Calculated properties

r2SCAN run on YFe2Al10 (space group Cmcm) finished: magnetization M = 0.00 Bohr magnetons per atom
r2SCAN run on Sr2Pb (space group P6_3/mmc) finished: plasmonic figure of merit −ε′/ε″ at 300 nm = 0.59, reflectance at 300 nm = 50 %, visible light transmission (VLT) at 10 nm film thickness = 20 %, absolute reflectance anisotropy between polarizations at 300 nm = 9 points